HF₂⁻-induced Si–N bond scission at the Si(NH₂)₂-NH unit of the silicon nitride model ring Si(NH₂)₂NH(SiH₂NH)₃ in water, 3 extra explicit H2O, [etchant] = 1 M, associative pathway
functional: ωB97M-V/SMD//B3LYP-D4
remark: this method missed its lab check
electronic energy of the reactant complex relative to the isolated reactants: -53.5 kJ mol⁻¹
relative electronic energy of TS1 (Si–F bond forming, separated reactants = 0): -33.0 kJ mol⁻¹
electronic energy of INT1 (adduct) relative to the isolated reactants: -112.3 kJ mol⁻¹
electronic energy ΔE of the second TS (transfer of 2 H) measured from the separated reactants: -35.8 kJ mol⁻¹
E_elec rel. to isolated reactants (2nd intermediate, adduct): -62.9 kJ mol⁻¹
ΔE_el of the Si–N bond-breaking transition state TS3 vs. separated reactants: -51.6 kJ mol⁻¹

the aqueous cleavage of the Si-O bond of Si(OH)3-OSiH3 (a cluster model of SiO2) by HF2⁻, 6 further explicit waters, etchant at 1 mol/L, associative path
functional: ωB97M-V/SMD//B3LYP-D4
remark: this method missed its lab check
electronic energy of the reactant complex relative to the isolated reactants: -47.0 kJ mol⁻¹
relative electronic energy of TS1 (Si–F bond forming, separated reactants = 0): -11.5 kJ mol⁻¹
electronic energy of the intermediate (IM, adduct) relative to the separated-reactant asymptote: -41.8 kJ mol⁻¹
electronic energy of the second transition state (Si–O bond breaking with hydrogen transfer) with respect to the isolated reactants: -22.1 kJ mol⁻¹
electronic energy of the product complex relative to the isolated reactants: -52.3 kJ mol⁻¹

Si-Si bond cleavage in Si(SiH₃)(OH)₂-SiH₃ (a cluster model of silicon) by HF₂⁻ in aqueous solution, no extra explicit waters, [etchant] = 1 mol/L, by an associative mechanism
functional: ωB97M-V/SMD//B3LYP-D4
remark: this method missed its lab check; with so few waters the separated reactants lie too high, so the etchant seems too reactive
electronic energy of the reactant complex relative to the isolated reactants: -46.6 kJ mol⁻¹
relative electronic energy of TS1 (Si–F bond forming, separated reactants = 0): -20.2 kJ mol⁻¹
electronic energy of the intermediate (IM, adduct) relative to the separated-reactant asymptote: -36.6 kJ mol⁻¹
electronic energy of the second transition state relative to the separated reactants, Si-Si breaks and 2 H transfers: -9.2 kJ mol⁻¹
electronic energy of the product complex relative to the isolated reactants: -187.2 kJ mol⁻¹

Ga-O bond cleavage in Ga(OH)₂(H₂O)-OGa(OH)₂(H₂O) by (COOH)2(aq), with Ga(OH)₂(H₂O)-OGa(OH)₂(H₂O) as a model cluster for Ga₂O₃, 3 extra explicit H2O, [etchant] = 1 M, incoming ligand coordinates to the metal first
functional: ωB97M-V/SMD//B3LYP-D4
remark: this method missed its lab check; includes the metal's uptake of water; the metal may hold too few waters; forms with a further bridge, which can be much lower, were left out
electronic energy of the reactant complex relative to the isolated reactants: -127.4 kJ mol⁻¹
relative electronic energy of TS1 (Ga–O bond forming, separated reactants = 0): -115.9 kJ mol⁻¹
electronic energy of the 1st intermediate (target bond intact, non-water ligand added to the metal) minus the sum of the electronic energies of the isolated reactants: -135.8 kJ mol⁻¹
electronic energy of the product complex relative to the isolated reactants: -161.0 kJ mol⁻¹